MgMnZrS4 (Imma) | DFT-r2SCAN | C44: 33.0 GPa | C55: 34.0 GPa | C66: 13.2 GPa
RuSi4P4 (P1) | r²SCAN shifted to the HSE06 gap | computed excess of the optical onset over the energy gap: 0.31 eV | lowest photon energy with direct absorption coefficient α_dir ≥ 10 μm⁻¹: 2.84 eV | coefficient of direct absorption for 589 nm light: 0.00 per μm | ideal solar cell efficiency for a 0.5 μm thick absorber with direct absorption only: 10.4 %
Cs2MoBr2F4 (I4/mmm) | r²SCAN+U+rVV10 | volume per atom: 24.7 Å^3/atom
Fe3GeN (P-4m2) | DFT-r2SCAN | ρλ along the worst axis: 51.3 ×10⁻¹⁶ Ω m²
CuV2O6 (C2/c) | DFT-r2SCAN | me* (DOS): 7.1 mₑ | effective conduction band density of states (300 K): 4.7e+20 cm^-3 | energy offset of the next same-spin conduction band: 0.96 eV | effective mass of a hole (m*h): 26 mₑ | hole density-of-states effective mass: 17 mₑ | valence band effective density of states Nv at room temperature: 1.7e+21 cm^-3
Cs4InBr7 (C2) | r²SCAN+rVV10 | VBM-referenced center of mass of the occupied Br 4p partial DOS: -1.42 eV
Rb2PuF7 (C2/c) | r²SCAN+U | mean Bader basin volume V_Bader of Rb: 25.0 Å^3 | mean Bader basin volume V_Bader of Pu: 13.1 Å^3 | mean Bader basin volume V_Bader of F: 14.1 Å^3
La3SbPN (P21/m) | r²SCAN+rVV10 | EFG Vzz (Sb): 11.6 ×10²¹ V/m² | (Vxx − Vyy)/Vzz at the Sb site: 0.23 | abs(CQ) for Sb: 152 MHz | highest nuclear quadrupole resonance frequency of antimony: 45.2 MHz | EFG Vzz (P): 0.69 ×10²¹ V/m² | (Vxx − Vyy)/Vzz at the P site: 0.22
HfNbSn (I4/mmm) | DFT-r2SCAN | G-modulus: 40.0 GPa | Young's modulus: 109 GPa | Poisson's ratio: 0.37 | volumetric mass density: 10.3 g/cm^3 | modulus of hydrostatic compression: 134 GPa | universal elastic anisotropy index: 7.6
CrCoAs (Pnma) | DFT-r2SCAN | ρλ along the worst axis: 45.3 ×10⁻¹⁶ Ω m² | transport spin polarization: 100 %
tungsten bronze Ba3TiNb4O15 | r²SCAN shifted to the HSE06 gap | long-wavelength index of refraction: 2.18 | high-frequency relative permittivity: 4.76 | index of refraction n for 589 nm light: 2.25 | zero-frequency electronic birefringence Δn(0): 0.005 | birefringence at a wavelength of 589 nm: 0.012 | νd: 23; vs measured: refractive index 2.448 (at 435.8 nm, in the basal plane, 298 K)
Rb2NaNp3S8 (Pc) | r²SCAN+rVV10 | me*: 5.50 mₑ
TbNi2Sb2 (P4/nmm) | DFT-r2SCAN | mean Bader charge on terbium atoms: 1.63 e | mean Bader charge on nickel atoms: -0.47 e | mean Bader charge on antimony atoms: -0.35 e
Sr2Zn6In (P-3m1) | DFT-r2SCAN | G-modulus: 15.1 GPa | Young's modulus: 41.1 GPa | Poisson's ratio: 0.36 | volumetric mass density: 5.97 g/cm^3 | modulus of hydrostatic compression: 50.3 GPa | universal elastic anisotropy index: 7.0
Y2Ni3Ga (P63/mmc) | DFT-r2SCAN (remark: metallic, and in good metals electrons carry most of the heat) | bulk/shear modulus ratio: 2.09 | longitudinal wave velocity: 5.09 km/s | shear wave velocity: 2.75 km/s | average elastic wave velocity vm: 3.07 km/s | Debye characteristic temperature: 363 K | minimum lattice thermal conductivity κ_min: 0.93 W m⁻¹ K⁻¹
Ca2AgGeSi2 (Fmmm) | DFT-r2SCAN | calcium 3d density of states at the Fermi energy per eV per calcium atom: 0.16 | silver 4d density of states at the Fermi energy per eV per silver atom: 0.014 | germanium 4s density of states at the Fermi energy per eV per germanium atom: 0.003 | germanium 4p density of states at the Fermi energy per eV per germanium atom: 0.088 | silicon 3p density of states at the Fermi energy per eV per silicon atom: 0.14